Simulation summary

non-crystalline In-Zn oxide of metal composition In:Zn = 2:1, H atom (of a hydroxyl; nearest O at 0.975 and 2.19 Å; its O has Zn at 2.05 Å (which has 4 O), In at 2.21 Å (5 O), In at 2.26 Å (4 O)) at interstitial H (charge -1; as a hydroxyl; nearest metals Zn at 2.5 Å, Zn at 2.6 Å, Zn at 2.6 Å, In at 2.7 Å and In at 2.8 Å)
functional: LAK on r2SCAN geometries
remark: such values missed their lab check, which had only other elements; a learned potential made the glass; it may ionize in a larger cell; metals trap two of the electrons, and in HSE06 such forms are almost never as stable as charge +1
quadrupole coupling C_Q of ²H: 0.272 MHz
field-gradient asymmetry η: 0.07

non-crystalline In-Zn oxide of metal composition In:Zn = 1:5, H atom (neighbours Zn at 1.71 Å (which has 3 O), Zn at 1.73 Å (3 O), Zn at 2.23 Å (3 O); nearest O at 2.60 and 2.81 Å) at an O vacancy holding one H (charge +1; as H on metal; the missing O was bonded to 4 Zn; nearest metals Zn at 1.9 Å, Zn at 2.0 Å, Zn at 2.1 Å, Zn at 2.1 Å and Zn at 3.5 Å)
functional: r²SCAN
remark: such values missed their lab check, which had only other elements; a learned potential made the glass
quadrupole coupling C_Q of ²H: 0.047 MHz
field-gradient asymmetry η: 0.50

non-crystalline Ga-Zn oxide of metal composition Ga:Zn = 1:2, H atom (of a hydroxyl; nearest O at 0.973 and 1.97 Å; its O has Zn at 1.88 Å (which has 4 O), Zn at 1.90 Å (3 O)) at interstitial H (charge -1; as a hydroxyl; nearest metals Zn at 2.4 Å, Zn at 2.4 Å, Ga at 2.5 Å, Zn at 2.9 Å and Zn at 3.1 Å)
functional: HSE06 on r2SCAN geometries
remark: such values missed their lab check, which had only other elements; a learned potential made the glass; metals trap two of the electrons, and in HSE06 such forms are almost never as stable as charge +1; includes a lasting rearrangement of the glass
quadrupole coupling C_Q of ²H: 0.267 MHz
field-gradient asymmetry η: 0.05

a-InGaZnO (In:Ga:Zn = 1:4:1), H atom (of a hydroxyl; nearest O at 0.981 and 1.97 Å; its O has Ga at 1.93 Å (which has 4 O), Zn at 1.95 Å (4 O)) at an O vacancy holding two H (charge +2; as one H on metal and a hydroxyl; the missing O was bonded to 2 Ga and 1 Zn; nearest metals Ga at 1.9 Å, Ga at 2.2 Å, Zn at 2.6 Å, Ga at 3.0 Å and Ga at 3.6 Å)
functional: r²SCAN
remark: such values missed their lab check, which had only other elements; a learned potential made the glass
quadrupole coupling C_Q of ²H: 0.248 MHz
field-gradient asymmetry η: 0.06

glassy Ga2O3, H atom (neighbours Ga at 1.49 Å (which has 3 O); nearest O at 2.08 and 2.69 Å) at interstitial H (charge -1; as H on metal; nearest metals Ga at 1.5 Å, Ga at 2.5 Å, Ga at 2.8 Å, Ga at 3.2 Å and Ga at 3.4 Å)
functional: LAK on r2SCAN geometries
remark: such values missed their lab check, which had only other elements; a learned potential made the glass; usually not the lowest form at this charge
quadrupole coupling C_Q of ²H: 0.099 MHz
field-gradient asymmetry η: 0.07

non-crystalline In-Zn oxide of metal composition In:Zn = 5:1, H atom (neighbours In at 1.80 Å (which has 4 O); nearest O at 2.40 and 2.69 Å; H at 1.46 Å) at two interstitial H from a split H2 (charge 0; as one H on metal and a hydroxyl; the metals nearest to either H are In at 1.8 Å, Zn at 2.3 Å, In at 2.6 Å, In at 2.8 Å and In at 3.2 Å)
functional: r²SCAN
remark: such values missed their lab check, which had only other elements; a learned potential made the glass
quadrupole coupling C_Q of ²H: 0.043 MHz
field-gradient asymmetry η: 0.42

non-crystalline Ga-Zn oxide of metal composition Ga:Zn = 1:1, H atom (of a hydroxyl; nearest O at 0.986 and 1.77 Å; its O has Ga at 1.86 Å (which has 4 O), Zn at 2.02 Å (4 O)) at interstitial H (charge +1; as a hydroxyl; nearest metals Ga at 2.3 Å, Ga at 2.3 Å, Zn at 2.4 Å, Ga at 2.7 Å and Zn at 3.0 Å)
functional: LAK on r2SCAN geometries
remark: such values missed their lab check, which had only other elements; a learned potential made the glass; includes a lasting rearrangement of the glass
quadrupole coupling C_Q of ²H: 0.222 MHz
field-gradient asymmetry η: 0.12

non-crystalline In-Ga oxide of metal composition In:Ga = 2:1, H atom (neighbours In at 1.85 Å (which has 5 O), In at 1.92 Å (5 O); nearest O at 2.82 and 2.83 Å) at an O vacancy holding one H (charge -1; as H on metal; the missing O was bonded to 2 In and 1 Ga; nearest metals In at 1.9 Å, In at 2.0 Å, Ga at 2.8 Å, In at 3.4 Å and In at 3.4 Å)
functional: HSE06 on r2SCAN geometries
remark: such values missed their lab check, which had only other elements; a learned potential made the glass; it may ionize in a larger cell; metals trap two of the electrons, and in HSE06 such forms are almost never as stable as charge +1; includes a lasting rearrangement of the glass
quadrupole coupling C_Q of ²H: 0.069 MHz
field-gradient asymmetry η: 0.12